DFT results

threefold-coordinated N with a dangling bond (bonded to three Ga) near Si₃N₄/Al₀.₂₅Ga₀.₇₅N interfaces on polar Al₀.₂₅Ga₀.₇₅N faces, 0.9 Å into the Al0.25Ga0.75N from interface 2, the N face, (000-1), of Al0.25Ga0.75N against Si3N4, total charge 0, reaction: N-H + H′2 → N-H′ + HH′ | r²SCAN (remark: one path at one site in one model; an end point may not be fully relaxed; more than one step, with one saddle converged; not checked against measurements) | E_a (forward): 0.86 eV
threefold-coordinated Ga atom with one dangling bond and three N neighbours, near the interface between SiO₂ and the polar faces of Al₀.₂₅Ga₀.₇₅N, 0.6 Å into the Al0.25Ga0.75N from interface 1, the metal face, (0001), of Al0.25Ga0.75N against SiO2, total charge 0, reaction: Ga• + HF → Ga-F + H | LC-ωPBE (remark: one path at one site in one model; the released atom ends up bonded, not free; an end point may not be fully relaxed; the start is hardly a minimum; more than one step, with one saddle converged; no saddle lies above both ends; not checked against measurements) | E_a (forward): 0.00 eV
an As dangling bond (backed by one As, one Ga and one In) near the interface of Al2O3 on As-terminated In0.5Ga0.5As(001), 1.4 Å into the In0.5Ga0.5As from interface 2, the lower As-terminated (001) face of In0.5Ga0.5As against Al2O3, total charge 0, reaction: As-H → bare As + H in a nearby bond | HSE06 (remark: one path at one site in one model; the bonds that change differ from those named; the reactants have a lower arrangement; not checked against measurements) | E_a (forward): 0.67 eV | energy difference between final and initial states, E_f − E_i: -0.82 eV
near-interface Si dangling-bond defect backed by one Si and two O in SiO₂ on Si(110), 1.4 Å into the amorphous SiO2 from interface 1, total charge 0, reaction: Si• + H2 → Si-H + H | RPBE (remark: one path at one site in one model; the released atom ends up bonded, not free; the same calculation in HSE06 missed its lab check) | E_a (forward): 1.02 eV | back-reaction barrier, E_b,rev: 0.94 eV | energy difference between final and initial states, E_f − E_i: 0.08 eV